PBEsol ΔSCF on r2SCAN+rVV10 geometries run on clean Co(0001), surface Co atom (bonded to 9 Co, and to C of the adsorbate; 0.1 Å above the adsorbate-free surface's top heavy atom; one of 3 alike) beside reacted GaEt3 (split into C4H10Ga (on Co) and C2H5 (on Co)), at a coverage of 1.19/nm² (remark: its lab check passed, but had no case like this; its calibration, in a metal, may not carry over; other products may be lower; about the mean of a spin-split line) finished: core-level Co 2p3/2 binding energy (from the Fermi level, calibrated to one measured line) = 778.22 eV
RPBE ΔSCF on r2SCAN+rVV10 geometries run on bare CoSi2(111), ending in a Si-Co-Si trilayer, surface Co atom (bonded to 7 Si, and to Br of the adsorbate; 0.5 Å below the adsorbate-free surface's top heavy atom) beside reacted HBr (split into Br (on Co and Si) and H (on Co)), coverage 0.91 per nm² (remark: its lab check passed, but had no case like this; its calibration, in a metal, may not carry over; other products may be lower) finished: core-level Co 2p3/2 binding energy (from the Fermi level, calibrated to one measured line) = 778.27 eV